Relaxed structures from a DFT study of these cases:
- C on O's site with added H near the interface of amorphous HfO2 on amorphous InGaZnO4
- C on O's site near the interface of amorphous HfO2 on amorphous InGaZnO4

They can include metastable forms and reference structures, such as a clean host or a free molecule. Learned potentials proposed many of the starting structures, and made any amorphous part.

A periodic cell (CGa20HHf40In20O159Zn20, charge +7), relaxed in HSE06:
261
Lattice="11 0 0 0 11 0 0 0 26.3517" pbc="T T T"
O 7.933 1.206 0.09
O 5.989 8.607 0.124
In 1.619 9.642 0.235
O 4.325 5.896 0.456
O 5.259 0.316 0.557
O 3.34 8.583 0.64
Ga 0.762 4.479 0.75
In 9.651 2.104 0.928
O 10.315 5.716 0.856
Zn 5.122 2.209 1.02
O 0.073 8.111 1.296
Zn 6.845 7.485 1.445
O 7.686 9.85 1.546
O 7.055 5.43 1.585
In 4.892 9.73 1.792
In 3.428 6.938 1.931
Zn 7.232 0.688 2.028
In 1.937 1.286 1.959
Ga 8.885 5.509 2.02
O 1.745 5.598 2.032
In 9.695 9.646 1.957
O 0.781 10.445 2.016
O 0.705 3.016 2.071
O 3.603 2.539 2.309
O 8.536 7.353 2.416
O 9.15 3.772 2.635
O 9.221 0.915 2.715
O 6.372 2.389 2.667
Zn 6.038 4.261 2.7
Ga 0.602 6.998 2.686
O 5.213 7.825 2.748
O 3.347 10.806 2.724
Zn 2.873 4.192 2.926
O 2.056 7.987 3.301
Ga 1.961 9.883 3.542
O 5.899 10.844 3.474
Zn 4.531 1.307 3.618
In 10.994 3.962 3.85
O 4.616 4.994 3.764
O 10.442 6.046 3.769
Zn 8.144 2.567 3.852
O 10.127 9.156 4.134
O 1.283 0.733 4.174
In 5.617 6.867 4.487
In 8.871 7.4 4.468
In 10.221 0.382 4.556
O 1.898 4.379 4.702
O 7.368 5.843 4.883
Ga 6.777 10.293 4.913
O 10.099 2.519 5.04
O 7.063 8.513 5.324
O 2.673 9.779 5.286
O 8.266 0.261 5.447
O 3.912 2.032 5.432
O 7.099 2.948 5.423
In 3.782 4.218 5.653
O 4.071 6.73 5.817
Zn 0.061 8.744 6.033
In 2.176 0.723 6.092
Ga 2.933 8.197 6.112
Ga 7.106 4.592 6.215
Zn 5.627 2.012 6.27
O 0.077 10.629 6.408
Zn 1.524 5.518 6.472
O 1.339 7.407 6.457
O 5.977 10.921 6.51
O 9.456 7.495 6.6
O 10.818 4.669 6.742
Ga 10.46 2.88 6.8
O 5.396 4.524 6.999
Ga 7.861 0.81 7.186
In 7.798 8.533 7.37
O 0.956 1.963 7.514
Ga 9.748 5.904 7.541
O 2.812 4.47 7.57
O 8.279 4.803 7.605
Zn 4.875 6.933 7.641
O 4.014 8.662 7.554
Ga 4.788 10.263 7.732
O 9.237 1.935 7.795
O 3.197 0.197 7.896
O 6.593 1.964 8.025
O 8.417 10.301 8.206
In 10.723 0.244 8.328
O 6.673 7.175 8.264
Zn 1.992 3.069 8.766
Ga 4.517 4.459 8.798
O 0.92 9.456 8.861
In 7.74 3.356 9.076
O 10.519 6.352 9.158
Zn 5.248 1.533 9.385
O 3.856 2.831 9.417
O 4.165 6.237 9.36
Ga 2.543 10.187 9.366
O 5.529 10.646 9.394
O 6.173 4.527 9.766
Ga 0.205 8.051 9.809
O 10.09 0.559 10.212
O 9.399 3.696 10.172
In 6.459 6.583 10.284
O 3.631 9.004 10.341
O 9.548 8.526 10.383
In 8.391 10.314 10.386
O 2.242 0.558 10.512
Ga 9.83 5.412 10.623
O 1.347 3.245 10.709
Ga 3.359 7.213 10.71
O 7.431 1.396 10.85
O 6.829 8.679 10.796
O 1.533 7.438 10.968
Ga 5.26 9.64 10.96
In 10.5 2.341 11.204
O 8.254 6.087 11.33
O 5.333 1.696 11.426
In 3.18 2.208 11.482
C 6.543 1.512 11.78
O 3.449 4.256 11.938
O 4.806 6.824 11.939
Zn 1.201 0.039 12.025
O 10.917 5.237 12.023
Ga 1.66 4.647 12.162
In 8.933 7.972 12.308
O 0.193 9.563 12.477
O 8.466 10.07 12.54
O 5.115 9.9 12.765
O 10.816 1.359 12.922
Ga 4.625 5.208 12.94
Ga 1.126 8.014 12.854
H 7.61 10.239 12.946
O 6.87 1.399 12.987
Zn 7.799 5.251 13.138
O 2.55 1.118 13.184
O 1.974 6.284 13.292
O 6.165 4.363 13.41
Zn 5.748 8.177 13.489
O 7.486 7.327 13.649
O 10.467 7.365 13.586
Zn 9.982 10.715 13.717
O 1.127 3.762 13.755
Zn 3.536 10.37 13.864
O 2.433 8.665 14.021
O 9.244 4.636 14.204
Hf 0.058 5.549 14.262
Hf 1.106 1.932 14.562
O 4.261 5.495 14.757
Hf 6.732 1.22 15.007
O 8.466 0.214 15.113
Hf 3.072 7.131 15.168
O 4.891 8.169 15.241
O 0.28 0.023 15.301
O 4.973 2.318 15.38
Zn 8.335 7.033 15.38
Hf 5.744 4.229 15.559
O 2.966 10.839 15.637
O 10.386 2.513 15.655
O 7.473 2.905 15.72
O 1.524 5.863 15.778
O 5.642 10.857 15.973
O 7.211 5.545 16.08
O 9.979 6.114 16.076
O 2.278 2.392 16.161
Hf 9.065 4.128 16.262
Hf 9.743 0.801 16.586
O 7.71 8.33 16.682
Hf 1.467 9.967 16.744
Hf 4.033 1.153 16.813
Hf 5.875 8.989 16.815
O 2.481 8.089 16.971
O 10.855 8.431 17.087
Hf 0.596 6.557 17.434
O 10.903 4.317 17.514
O 5.322 4.389 17.504
Hf 1.765 3.498 17.769
O 5.178 7.41 17.917
O 0.098 10.973 17.867
O 8.58 10.566 17.994
O 5.663 1.47 18.13
O 8.32 4.534 18.097
O 2.772 10.787 18.119
O 9.361 2.038 18.162
Hf 6.731 5.963 18.23
Hf 9.174 8.684 18.181
O 3.395 2.451 18.457
O 2.08 5.387 18.561
O 5.335 9.851 18.657
O 0.944 2.338 19.088
Hf 3.68 8.551 19.091
Hf 5.19 3.273 19.246
O 10.565 6.32 19.245
O 8.082 7.248 19.155
Hf 9.882 3.751 19.279
Hf 9.826 0.483 19.573
O 1.706 7.959 19.615
Hf 6.175 0.39 19.845
Hf 2.512 0.996 19.864
O 5.95 5.215 19.868
O 10.073 9.218 19.891
O 6.806 2.516 20.241
Hf 1.346 5.958 20.399
O 4.506 1.388 20.516
O 8.094 0.037 20.602
O 8.715 4.804 20.577
O 3.014 10.018 20.574
O 0.631 0.261 20.659
O 9.716 2.207 20.704
O 4.309 7.642 20.672
O 0.351 4.271 20.812
O 4.124 3.951 20.865
Hf 9.228 6.707 20.924
Hf 0.828 9.238 21.054
O 2.25 2.175 21.552
O 5.956 10.109 21.57
Hf 7.457 3.715 21.717
Hf 4.655 5.806 21.673
O 0.14 7.19 21.701
O 7.921 7.947 21.825
Hf 0.339 2.445 21.903
O 2.515 6.085 22.008
Hf 4.157 9.414 22.336
Hf 7.914 9.884 22.317
Hf 4.097 2.51 22.418
O 6.506 5.381 22.374
O 10.092 9.68 22.543
O 2.077 8.826 22.635
O 3.984 0.407 22.923
O 8.96 5.822 22.893
O 6.168 2.583 22.957
O 8.785 3.029 23.113
O 5.03 7.596 23.133
O 4.13 4.462 23.275
O 0.555 0.998 23.488
Hf 1.51 7.094 23.466
O 0.428 3.568 23.58
Hf 7.269 6.903 23.596
O 8.536 0.283 23.955
O 7.281 8.941 24.094
Hf 9.707 4.544 24.298
Hf 10.403 10.536 24.329
O 3.258 2.317 24.399
Hf 7.437 2.068 24.478
O 3.962 9.482 24.534
O 6.15 0.465 24.631
O 0.076 6.173 24.615
O 2.914 6.516 24.745
Hf 4.165 0.439 24.929
O 5.878 6.095 24.914
O 0.622 8.782 24.947
Hf 1.199 2.2 25.03
Hf 3.888 4.519 25.23
Hf 4.546 7.621 25.243
O 8.471 6.6 25.312
O 8.171 3.766 25.419
Hf 7.321 10.149 25.783
O 5.435 3.324 25.879
Hf 10.158 7.431 25.887
O 9.319 9.408 25.891
O 10.892 0.821 25.988
O 10.666 3.393 25.969
O 2.162 3.87 26.078
Zn 6.759 4.867 26.097
O 2.435 0.618 26.219

A periodic cell (CGa20HHf40In20O159Zn20, charge +6, net moment 1 μB), relaxed in HSE06:
261
Lattice="11 0 0 0 11 0 0 0 26.3517" pbc="T T T"
O 7.984 1.165 0.079
O 6.068 8.545 0.14
In 1.73 9.467 0.267
O 4.396 5.86 0.408
O 5.269 0.197 0.552
Ga 0.842 4.402 0.745
O 3.448 8.428 0.691
O 10.421 5.684 0.844
In 9.688 2.113 0.938
Zn 5.196 2.106 1.02
O 0.224 8.039 1.206
O 7.214 5.495 1.531
Zn 6.935 7.515 1.543
O 7.713 9.86 1.558
In 9.736 9.551 1.899
In 4.895 9.653 1.853
In 1.944 1.14 1.953
O 0.711 2.868 1.994
O 1.833 5.436 2.042
O 0.796 10.365 1.967
Zn 7.276 0.66 2.079
Ga 9.012 5.541 2.076
In 3.609 6.746 2.077
O 3.656 2.312 2.291
O 8.724 7.437 2.322
O 6.509 2.438 2.519
Zn 6.111 4.284 2.507
O 9.247 3.768 2.606
Ga 0.694 6.866 2.574
O 9.223 0.993 2.759
O 5.349 7.823 2.849
Zn 3.008 3.989 2.943
O 3.309 10.604 2.865
O 2.083 7.879 3.229
O 4.629 5.093 3.363
O 5.9 10.869 3.51
Ga 1.821 9.711 3.592
Zn 4.364 1.132 3.725
Zn 8.179 2.548 3.748
O 10.486 5.995 3.695
In 0.097 3.887 3.793
O 10.162 9.245 3.981
O 1.279 0.594 4.199
In 9.022 7.51 4.424
In 10.206 0.344 4.572
O 1.997 3.948 4.609
O 7.54 5.889 4.579
In 5.585 6.704 4.586
Ga 6.75 10.233 4.947
O 10.198 2.57 5.121
O 7.113 2.906 5.327
O 3.65 6.502 5.319
O 8.239 0.254 5.419
O 7.186 8.486 5.359
O 3.841 1.924 5.525
O 2.236 9.461 5.463
In 3.555 4.401 5.831
Ga 7.251 4.624 5.879
In 2.131 0.572 6.122
Zn 5.622 1.957 6.121
Ga 2.955 7.923 6.16
O 5.541 5.104 6.425
O 10.95 10.663 6.487
O 5.923 10.884 6.515
O 9.65 7.536 6.577
Zn 0.391 8.796 6.652
Ga 10.626 2.942 6.847
Ga 7.904 0.846 7.114
O 4.557 8.311 7.079
O 0.186 4.648 7.214
O 1.551 7.322 7.176
O 8.454 4.777 7.267
In 7.908 8.494 7.362
Ga 9.899 5.918 7.467
O 1.035 1.857 7.561
Ga 4.797 9.997 7.698
O 9.281 1.989 7.775
Zn 5.205 6.566 7.758
O 6.627 2.009 7.894
O 3.204 4.275 7.938
O 3.132 10.784 7.896
Zn 1.744 5.635 8.09
O 8.396 10.351 8.212
In 10.615 0.334 8.406
O 6.982 7.088 8.409
Zn 2.206 2.762 8.758
In 7.782 3.499 8.789
O 0.709 9.46 8.779
Zn 5.424 1.37 9.24
O 10.272 6.478 9.22
O 5.54 10.496 9.349
Ga 2.399 9.977 9.439
O 4.438 6.226 9.572
O 3.966 2.421 9.682
Ga 4.411 4.331 9.715
O 6.269 4.423 9.807
Ga 0.066 8.073 9.841
O 1.857 5.844 9.98
O 9.277 3.754 10.122
O 3.658 8.759 10.088
In 8.188 10.31 10.35
O 9.971 0.656 10.35
In 6.477 6.607 10.415
O 9.513 8.718 10.501
O 1.41 3.023 10.62
O 2.03 0.264 10.658
Ga 9.716 5.449 10.672
O 6.878 1.445 10.822
Ga 3.061 7.078 10.768
O 6.81 8.723 10.86
Ga 5.145 9.483 10.916
O 1.391 8.227 11.104
In 10.457 2.614 11.331
In 3.036 1.961 11.549
Ga 1.78 4.748 11.489
O 8.273 6.199 11.477
O 3.7 4.103 11.59
Zn 0.419 10.891 11.631
C 6.297 1.659 11.89
O 10.912 4.806 11.911
O 5.095 6.902 12.069
In 9 8.182 12.43
O 2.578 6.208 12.482
O 8.22 10.312 12.518
O 4.998 9.952 12.682
H 7.303 10.303 12.816
O 10.786 1.408 12.925
Ga 4.375 5.367 12.922
Ga 1.034 8.255 12.921
O 10.758 9.619 12.896
O 6.685 1.587 13.041
Zn 7.648 5.392 13.219
O 10.665 7.072 13.213
O 2.646 1.145 13.343
Zn 5.776 8.183 13.436
O 5.989 4.509 13.462
O 7.605 7.492 13.746
O 1.266 3.746 13.755
Zn 9.697 10.989 13.829
Zn 3.49 10.375 13.879
O 9.175 4.573 14.098
Hf 0.039 5.329 14.084
O 2.379 8.596 14.076
Hf 1.145 1.931 14.542
O 4.131 5.575 14.846
Hf 6.608 1.323 15.105
O 8.363 0.323 15.229
O 4.973 8.307 15.216
O 0.251 0.108 15.438
Hf 3.187 7.297 15.374
O 4.88 2.38 15.451
O 1.461 6.138 15.485
Zn 8.333 7.095 15.478
O 10.304 2.531 15.612
Hf 5.64 4.332 15.555
O 7.384 2.997 15.734
O 2.935 10.765 15.691
O 9.95 6.047 15.933
O 5.57 10.905 15.991
O 7.137 5.634 16.058
O 2.223 2.346 16.232
Hf 9.029 4.135 16.197
Hf 9.7 0.874 16.645
O 7.817 8.53 16.645
Hf 5.944 9.063 16.841
Hf 1.397 9.969 16.809
Hf 3.977 1.127 16.87
O 2.589 8.188 17.093
O 10.873 8.355 17.067
Hf 0.511 6.431 17.294
O 10.939 4.303 17.409
O 5.316 4.421 17.532
Hf 1.77 3.429 17.844
O 5.237 7.447 17.846
O 8.346 4.604 18.026
O 10.844 10.758 17.956
O 5.673 1.489 18.11
O 2.634 10.867 18.148
O 9.385 2.129 18.182
Hf 6.739 5.988 18.239
Hf 9.226 8.846 18.198
O 8.395 10.692 18.206
O 2.076 5.404 18.423
O 3.407 2.441 18.524
O 5.3 9.902 18.64
O 8.129 7.318 19.037
O 0.909 2.223 19.083
Hf 3.684 8.581 19.114
O 10.596 6.208 19.187
Hf 5.229 3.281 19.257
Hf 9.905 3.909 19.263
Hf 9.797 0.645 19.648
O 1.72 7.995 19.655
Hf 6.268 0.401 19.836
Hf 2.549 0.969 19.948
O 5.921 5.27 19.86
O 10.02 8.952 20.022
O 6.876 2.535 20.204
Hf 1.415 6.002 20.332
O 4.581 1.361 20.522
O 8.683 4.904 20.498
O 4.339 7.611 20.639
O 3.073 10.026 20.577
O 0.587 0.227 20.668
O 9.697 2.38 20.725
O 0.461 4.272 20.729
O 8.175 0.139 20.755
O 4.172 3.905 20.877
Hf 9.28 6.81 20.861
Hf 0.792 9.215 21.12
O 6.019 10.072 21.523
O 2.283 2.158 21.587
Hf 7.609 3.67 21.724
Hf 4.72 5.771 21.68
O 0.201 7.131 21.683
O 7.925 7.929 21.811
Hf 0.373 2.51 21.933
O 2.575 6.033 21.958
Hf 4.223 9.357 22.339
Hf 4.186 2.466 22.438
O 6.575 5.298 22.361
Hf 7.948 9.86 22.367
O 2.136 8.78 22.61
O 10.141 9.621 22.584
O 9.027 5.77 22.817
O 4.046 0.342 22.918
O 6.268 2.54 22.921
O 8.896 2.987 23.147
O 5.1 7.533 23.096
O 4.201 4.404 23.28
Hf 1.597 7.031 23.445
O 0.562 1.001 23.47
O 0.523 3.601 23.572
Hf 7.332 6.84 23.562
O 8.583 0.234 23.971
O 7.328 8.887 24.11
Hf 9.744 4.562 24.319
O 3.319 2.24 24.396
Hf 10.457 10.517 24.378
Hf 7.499 2.026 24.5
O 4.018 9.399 24.53
O 6.185 0.437 24.64
O 0.159 6.148 24.588
O 2.992 6.46 24.707
Hf 4.193 0.359 24.941
O 5.962 6.051 24.887
O 0.674 8.757 24.925
Hf 1.243 2.163 25.027
Hf 3.96 4.466 25.241
O 8.59 6.472 25.224
Hf 4.626 7.549 25.292
O 8.22 3.725 25.42
Hf 7.335 10.117 25.815
O 5.502 3.279 25.896
O 10.718 3.38 25.93
Hf 10.232 7.389 25.859
O 9.355 9.352 25.912
O 10.913 0.823 25.972
O 2.238 3.796 26.067
Zn 6.843 4.857 26.097
O 2.459 0.495 26.2

A periodic cell (CGa20HHf40In20O159Zn20, charge +5), relaxed in HSE06:
261
Lattice="11 0 0 0 11 0 0 0 26.3517" pbc="T T T"
O 7.955 1.131 0.07
O 6.064 8.516 0.097
In 1.72 9.422 0.242
O 4.386 5.804 0.45
O 5.247 0.172 0.539
Ga 0.848 4.374 0.734
O 3.442 8.387 0.687
In 9.66 2.103 0.918
O 10.43 5.67 0.875
Zn 5.21 2.083 0.997
O 0.221 8.035 1.152
Zn 6.977 7.513 1.49
O 7.711 9.832 1.527
O 7.207 5.469 1.556
In 4.883 9.627 1.827
In 1.938 1.106 1.93
In 9.741 9.566 1.856
O 0.783 10.352 1.933
Zn 7.267 0.637 2.049
O 0.729 2.854 1.995
O 1.853 5.414 2.006
Ga 9.006 5.523 2.117
In 3.612 6.727 2.121
O 3.664 2.261 2.249
O 8.761 7.436 2.279
O 6.514 2.438 2.496
Zn 6.081 4.283 2.549
Ga 0.685 6.831 2.492
O 9.257 3.75 2.634
O 9.212 0.991 2.741
O 5.391 7.801 2.78
Zn 2.998 3.925 2.875
O 3.288 10.546 2.853
O 2.041 7.869 3.176
O 4.604 5.054 3.465
O 5.91 10.839 3.475
Ga 1.776 9.684 3.591
Zn 4.342 1.058 3.705
Zn 8.146 2.534 3.739
O 10.516 5.988 3.676
In 0.116 3.874 3.8
O 10.195 9.283 3.938
O 1.271 0.591 4.171
In 9.128 7.536 4.389
O 7.676 5.935 4.502
In 10.216 0.373 4.574
O 2.032 3.988 4.563
In 5.736 6.854 4.57
Ga 6.795 10.306 4.93
O 10.293 2.577 5.179
O 3.723 6.78 5.164
O 7.092 2.997 5.317
O 7.257 8.546 5.309
O 8.258 0.363 5.39
O 3.847 1.775 5.455
O 2.159 9.465 5.479
In 3.59 4.737 5.632
Ga 7.346 4.715 5.837
In 2.118 0.639 6.1
Zn 5.558 2.091 6.114
Ga 3.04 8.041 6.235
O 5.662 5.374 6.268
O 6.024 0.004 6.508
O 10.926 10.654 6.5
O 9.767 7.574 6.556
Zn 0.49 8.809 6.713
Ga 10.7 2.972 6.915
O 4.691 8.503 6.995
Ga 7.844 0.949 7.099
O 0.231 4.695 7.238
O 8.489 4.862 7.277
O 1.72 7.388 7.344
In 8.047 8.587 7.294
Ga 9.956 5.975 7.503
Zn 5.399 6.78 7.613
O 1.047 1.841 7.668
O 3.314 4.488 7.666
Ga 4.874 10.166 7.691
O 9.243 2.088 7.759
O 3.163 10.847 7.808
O 6.572 2.131 7.895
Zn 1.764 5.599 8.192
O 8.358 10.422 8.177
In 10.514 0.348 8.387
O 7.162 7.181 8.365
In 7.756 3.603 8.796
O 0.708 9.567 8.903
O 10.503 6.481 9.23
Zn 5.404 1.602 9.344
Zn 2.112 2.219 9.269
Ga 4.23 4.576 9.313
O 4.558 6.497 9.335
Ga 2.432 10.099 9.357
O 5.525 10.667 9.37
O 6.137 4.538 9.672
O 3.943 2.728 9.784
Ga 0.104 8.181 9.991
O 3.615 8.858 10.012
O 2.472 5.393 10.143
O 9.717 0.685 10.238
O 9.193 3.833 10.224
In 6.475 6.631 10.303
O 9.416 8.625 10.45
In 8.139 10.305 10.356
O 2.346 0.536 10.475
Ga 3.211 7.087 10.647
O 1.09 2.995 10.715
Ga 9.791 5.509 10.67
O 6.696 8.725 10.881
Ga 5.07 9.589 10.868
O 6.681 1.47 10.955
O 1.495 7.846 11.124
In 10.195 2.411 11.273
O 8.228 6.175 11.402
Ga 1.667 4.459 11.705
In 3.794 2.037 11.924
O 0.047 5.353 11.936
Zn 1.168 0.251 11.978
C 5.99 1.519 12.014
O 4.669 6.802 11.982
O 3.424 4.043 12.225
In 8.821 8.079 12.374
O 0.17 9.761 12.518
O 8.376 10.193 12.517
O 4.755 9.809 12.648
O 10.738 1.462 12.944
Ga 4.507 5.252 13.029
Ga 1.048 8.213 13.013
H 7.562 10.438 12.965
O 6.549 1.217 13.103
O 2.515 1.088 13.24
Zn 7.748 5.295 13.173
O 6.104 4.41 13.413
O 2.016 6.575 13.442
Zn 5.606 8.156 13.405
O 1.126 3.835 13.648
O 10.39 7.428 13.555
O 7.383 7.396 13.685
Zn 9.956 10.801 13.711
Zn 3.387 10.29 13.931
O 9.287 4.694 14.11
Hf 0.164 5.589 14.146
Hf 1.067 2.063 14.531
O 2.011 8.849 14.54
O 4.243 5.526 14.856
O 8.499 0.248 15.109
Hf 6.746 1.228 15.125
Hf 2.998 7.137 15.247
O 4.783 8.255 15.183
O 0.32 0.12 15.289
O 4.98 2.332 15.397
Zn 8.362 7.066 15.359
O 10.374 2.565 15.649
Hf 5.751 4.255 15.56
O 7.493 2.967 15.681
O 3.052 10.863 15.69
O 1.53 5.788 15.818
O 10.003 6.119 16.026
O 5.671 10.854 16.029
O 2.275 2.429 16.141
O 7.214 5.583 16.056
Hf 9.101 4.189 16.2
Hf 9.798 0.808 16.585
Hf 1.492 9.922 16.636
O 7.704 8.353 16.657
Hf 4.041 1.169 16.838
Hf 5.847 8.954 16.785
O 2.493 8.047 17.098
O 10.849 8.388 17.066
Hf 0.575 6.516 17.443
O 10.909 4.309 17.516
O 5.362 4.354 17.511
Hf 1.775 3.487 17.777
O 0.114 10.911 17.832
O 5.188 7.367 17.871
O 8.337 4.518 18.045
O 8.594 10.567 17.976
O 5.699 1.454 18.124
O 2.769 10.76 18.107
O 9.384 2.004 18.169
Hf 6.74 5.946 18.225
Hf 9.179 8.682 18.157
O 3.41 2.439 18.465
O 2.089 5.359 18.58
O 5.341 9.806 18.643
O 0.953 2.295 19.072
O 8.099 7.23 19.127
Hf 3.643 8.526 19.08
O 10.563 6.272 19.249
Hf 5.218 3.246 19.257
Hf 9.876 3.719 19.259
Hf 9.844 0.445 19.563
O 1.692 7.911 19.66
Hf 6.193 0.333 19.833
Hf 2.526 0.937 19.846
O 5.918 5.219 19.851
O 10.082 9.195 19.87
O 6.83 2.479 20.239
Hf 1.351 5.92 20.414
O 4.528 1.323 20.501
O 8.679 4.758 20.525
O 3.027 9.972 20.559
O 8.112 10.994 20.594
O 0.644 0.225 20.651
O 9.719 2.171 20.703
O 4.303 7.597 20.658
O 0.343 4.228 20.802
O 4.158 3.881 20.877
Hf 9.237 6.643 20.911
Hf 0.817 9.195 21.073
O 2.279 2.123 21.538
O 5.983 10.039 21.55
Hf 7.508 3.637 21.738
Hf 4.673 5.75 21.67
O 0.139 7.138 21.711
O 7.944 7.884 21.811
Hf 0.366 2.382 21.881
O 2.536 6.015 22.007
Hf 4.185 9.311 22.322
Hf 7.938 9.826 22.315
Hf 4.128 2.424 22.422
O 6.525 5.296 22.355
O 10.114 9.635 22.526
O 2.11 8.759 22.609
O 8.969 5.717 22.845
O 4.007 0.298 22.907
O 6.195 2.504 22.942
O 8.805 2.948 23.139
O 5.078 7.502 23.115
O 4.155 4.376 23.276
O 0.585 0.922 23.457
Hf 1.551 7.037 23.479
O 0.455 3.492 23.557
Hf 7.282 6.825 23.574
O 8.549 0.209 23.947
O 7.323 8.862 24.077
Hf 9.729 4.475 24.296
Hf 10.427 10.482 24.339
O 3.295 2.197 24.387
Hf 7.436 2.004 24.508
O 3.971 9.355 24.534
O 6.154 0.39 24.628
O 0.105 6.095 24.578
O 2.948 6.435 24.741
Hf 4.163 0.318 24.922
O 5.911 5.99 24.893
O 0.645 8.702 24.892
Hf 1.219 2.126 25.007
Hf 3.968 4.432 25.237
O 8.521 6.459 25.255
Hf 4.588 7.513 25.304
O 8.228 3.677 25.449
O 5.527 3.226 25.848
Hf 7.324 10.086 25.779
O 10.865 0.807 25.939
O 10.715 3.366 25.937
Hf 10.188 7.345 25.851
O 9.342 9.323 25.882
O 2.236 3.756 26.047
Zn 6.86 4.844 26.108
O 2.428 0.447 26.18
